Compound & Space group & System & Method & Remark & Result \\
\hline
Cr-Mn-Rh compound Cr$_{5}$MnRh$_{6}$ & Cmmm & iron on the chromium site (site 3 of 3), substitution level 1/15 & PBEsol & not the ground state; doubtful & DOS within ~0.4 eV of E$_{F}$ 1.054 states/eV per atom; spin polarisation near the Fermi level -9.78 %; total magnetization of the cell 2.675 Bohr magnetons; largest atomic spin magnetic moment 2.731 Bohr magnetons \\
V-Ru compound V$_{11}$Ru & C2/m & - & LDA & - & DOS within ~0.4 eV of E$_{F}$ 1.334 states/eV per atom \\
Nb-W-Mo compound Nb$_{3}$W$_{4}$Mo$_{4}$ & C2/m & - & PBEsol & - & lowest zone-centre optic mode frequency (negative when imaginary) 69.84 cm^-1 \\
Mo$_{10}$Si$_{5}$P & C2 & neutral vacancy on the molybdenum sublattice (6-fold site), pure-element reservoirs, 32-atom supercell & PBEsol & - & formation energy 1.25 eV \\
In-Bi compound In$_{4}$Bi$_{3}$ & R$\bar{3}$ & - & SG4 & - & DOS within ~0.4 eV of E$_{F}$ 0.477 states/eV per atom \\
Mn$_{2}$Ru$_{2}$Rh$_{2}$SiGe & P$\bar{4}$m2 & - & AM05 & - & net spin moment 1.00 μB/atom \\
scandium aluminate perovskite & - & iron on the aluminum site, substitution level 1/8 & PBEsol & doubtful & calculated largest gap near E$_{F}$ 1.565 eV \\
YScN$_{2}$ (yttrium scandium nitride) & C2/m & (010) surface, film 5.0 angstroms in thickness & PBEsol & doubtful & electron work function 3.06 eV \\
CaScSe$_{2}$ (calcium scandium selenide) & P4/mmm & (110) surface, film 8.4 angstroms in thickness & HSE06 & - & electron work function 2.39 eV \\
Ti-Ru-Fe compound Ti$_{3}$Ru$_{2}$Fe & P4/mmm & - & SCAN+rVV10 & doubtful: the average over energy may be far from the value at the Fermi level itself, and can even change the other way & DOS within ~0.4 eV of E$_{F}$ 0.279 states/eV per atom \\
Sc-Au-Cu-Zn compound Sc$_{3}$Au$_{2}$CuZn$_{3}$ & P$\bar{6}$2m & (10$\bar{1}$0) surface, film 12.2 angstroms in thickness & HSE06 & - & DOS within ~0.2 eV of E$_{F}$ 0.577 states/eV per atom \\
NaHF$_{2}$ (sodium bifluoride) & Pnnm & (001) surface, film 5.2 angstroms in thickness & BLYP & - & calculated bandgap 6.34 eV \\